DFT results

[BLYP] Sn5Nb in Pmma, Ta-for-Nb substitution, 1/4 substitution: density of states within about 0.4 eV of the Fermi level = 0.475 states/eV per atom
[r2SCAN meta-GGA] ZrNb3C2N2 in P4/mmm, Pb substituting for Zr, 1 in 4: density of states within about 0.4 eV of the Fermi level = 0.357 states/eV per atom
[DFT (PBEsol)] GaAl7Co2Rh2Ir4 in R-3m, far configuration (remark: doubtful): density of states within about 0.4 eV of the Fermi level = 0.386 states/eV per atom
[r2SCAN+SOC] Au2IrSc in P4/mmm: density of states within about 0.4 eV of the Fermi level = 0.184 states/eV per atom
[HSE12s] Pt2Pd3 in I4/mmm, Au substituting for Pd (next to 8 Pd and 4 Pt), 1 in 15: density of states within about 0.4 eV of the Fermi level = 1.125 states/eV per atom
[DFT (PBEsol)] silver indium selenide (AgInSe2) in R-3m, Sc-for-In substitution, 1/7 substitution: density of states within about 0.4 eV of the Fermi level = 0.325 states/eV per atom
[DFT (PBEsol)] Bi3La4Te in I4/mmm, Pb-for-Bi substitution (site 2 of 2), 16.7% Pb doping: density of states within about 0.4 eV of the Fermi level = 0.313 states/eV per atom
[r2SCAN meta-GGA] Nb2B3 in C2/c, Ga substituting for B (site 1 of 3), 1 in 30: density of states within about 0.4 eV of the Fermi level = 0.280 states/eV per atom
[DFT (PBEsol)] MoTa3 in Fm-3m, neutral Mo antisite on the Ta site (next to 4 Mo and 4 Ta), 32-atom supercell: density of states within about 0.4 eV of the Fermi level = 1.029 states/eV per atom
[DFT (PBEsol)] Pt2AuTe3 in P-3m1, S substituting for Te, 1 in 18: density of states within about 0.4 eV of the Fermi level = 0.395 states/eV per atom
[MS-B86bl] Cr3Si-type Nb3Si, Bi-for-Si substitution, 12.5% Bi doping: density of states within about 0.4 eV of the Fermi level = 1.005 states/eV per atom
[DFT-LDA] Pt5Se6Te4 in P-3m1, In-for-Pt substitution (next to 3 Se and 3 Te), 1/20 substitution: density of states within about 0.4 eV of the Fermi level = 0.341 states/eV per atom
[SCAN] Al5Cu in P-3m1: density of states within about 0.4 eV of the Fermi level = 0.381 states/eV per atom
[r2SCAN+D3(BJ)-ATM] Sr2Rh3Pt in R-3m, neutral Sr vacancy, 24-atom cell: density of states within about 0.4 eV of the Fermi level = 0.999 states/eV per atom
[PBEsol+SOC] L12 Pt3Co, Nb-for-Co substitution, 11.1% Nb doping: density of states within about 0.4 eV of the Fermi level = 1.312 states/eV per atom, net spin moment of the cell = 21.62 μB, largest spin moment on one atom = 1.889 μB, largest orbital moment on one atom, in size = 0.071 μB
[r2SCAN+rVV10+SOC] Sr4Pd6Cu2SnSb7 in Imm2, far pair: density of states within about 0.4 eV of the Fermi level = 0.390 states/eV per atom